(100)-oriented ordered TiGe₀.₅Si₁.₅ surface (C2), film thickness 8.4 Å
functional: DFT-PBEsol
mean nearest-neighbour distance: 2.535 Å
separation of the film's two opposite outermost atomic planes: 6.456 Å
separation of the closest pair of atoms: 2.490 Å

(110)-oriented bcc Au surface, film thickness 4.6 Å
functional: PW91+SOC
density of states within about 0.2 eV of the Fermi energy: 0.343 states/eV per atom

MoW3Pt6Au6 (I4mm)
functional: DFT-PBEsol
remark: doubtful: it includes the strain energy of another functional's geometry
E_form: 0.33 eV/atom

ordered Ge₁.₅Sn₀.₅SiN₄ (Pm)
functional: MACE-MPA-0 (machine-learned potential)
Voigt–Reuss–Hill shear modulus: 63.98 GPa
Young's modulus E in the Hill approximation: 170.4 GPa
highest zone-center phonon frequency of the computed cell: 895.9 1/cm

(11-20)-oriented ordered Ga₀.₅Al₀.₅P₀.₅Sb₀.₅ surface (R3m), film thickness 6.2 Å
functional: PET-OMat-S (machine-learned potential)
γ_surf: 0.52 J/m2

Tl2Ti2AsPSe10 (Cm)
functional: DFT-PBEsol
remark: doubtful: it includes the strain energy of another functional's geometry
excess enthalpy over a mechanical mixture of P-1 TlTiPSe₅ and P-1 TlTiAsSe₅: 0.271 meV atom⁻¹

TiVO₄ (Cmmm), neutral missing O atom (next to 1 Ti and 2 V), supercell of 24 atoms
functional: DFT-PBE
density of states within about 0.4 eV of the Fermi energy: 0.417 states/eV per atom
electron spin polarization in an energy window around E_F: 80.28 %
total magnetization of the cell: 5.999 μB
largest on-site spin moment: 1.345 μB

ordered AlAs₀.₅Sb₀.₅ (P1)
functional: HSE06+D3(BJ)
theoretical largest spacing between adjacent energy levels near the Fermi level: 1.236 eV
theoretical energy separation between the highest filled and lowest empty states: 1.236 eV

(110)-oriented CaSO₄ surface (F-43m), film thickness 9.1 Å
functional: DFT-PBE
ionization energy: 6.63 eV

ordered Si₀.₅Ge₀.₅ (C2/m)
functional: MACE-MPA-0 (machine-learned potential)
mean atomic volume: 21.7 Å^3/atom

MgGeAs2 (Pna21)
functional: DFT-PBEsol
E_form: -0.23 eV/atom

TlGaTeS (R3m)
functional: DFT (LDA)
remark: doubtful: it includes the strain energy of another functional's geometry
E_form: -0.22 eV/atom

6H-ZnS (P6₃mc)
functional: DFT-PBEsol
E_form: -0.83 eV/atom
experiment: ZnS (sphalerite, F-43m): formation enthalpy -202.9 kJ/mol (298 K)

ordered Hf₀.₅Ti₀.₅Si₀.₅Ge₀.₅ (Pmmm)
functional: DFT-PBEsol
mean Hf–neighbor distance (12 nearest neighbors): 2.862 Å

(11-20)-oriented CdHgZnTe₃ surface (P3m1), film thickness 9.0 Å
functional: DFT-PBEsol
electron affinity χ: 3.93 eV

NbSe₂, As-for-Se substitution in a sheet, biaxial strain ε_∥ = -0.75%, As doping level 4.17%
functional: DFT-PBEsol
work function φ: 5.63 eV

ordered HfSnSe₀.₅S₁.₅Te₂, freestanding sheet
functional: PET-OMat-S (machine-learned potential)
mixing energy relative to isostructural HfSnSe₂Te₂ and HfSnS₂Te₂ sheets: -1.193 meV atom⁻¹

Ti₅Te₄ (I4/m), neutral interstitial N atom, Te-rich environment, 27 atoms per supercell
functional: PET-OMAD-S (machine-learned potential)
formation energy: -3.55 eV

CdAlGaS4 (I-4)
functional: LAK
m_e*: 0.29 m₀

Zr₂TiGeO₈ (Pmmm), N-for-O substitution (next to 2 Ge and 1 Zr), substitution level 1/24
functional: DFT-PBE
unit-cell edge length a: 3.111 Å
b-axis length: 6.672 Å
c-axis lattice parameter: 6.805 Å
⟨d⟩ from the doped site to its 3 NNs: 2.088 Å
per-atom volume change ΔV/V_0: 0.754 %

(100)-oriented YNi₂B₂C surface (I4/mmm), film thickness 7.1 Å
functional: DFT (LDA)
density of states within about 0.2 eV of the Fermi energy: 0.482 states/eV per atom

(010)-oriented WMo₂AlN₄ surface (Cm), film thickness 4.6 Å
functional: DFT-PBE
density of states within about 0.2 eV of the Fermi energy: 0.261 states/eV per atom

(100)-oriented ferroelectric orthorhombic HfO₂ surface, film thickness 7.9 Å
functional: DFT-r2SCAN
ionization energy: 7.41 eV

rutile NiF2 (P42/mnm), neutral F interstitial, 24-atom cell, Ni-rich
functional: DFT-PBEsol
formation energy: 3.19 eV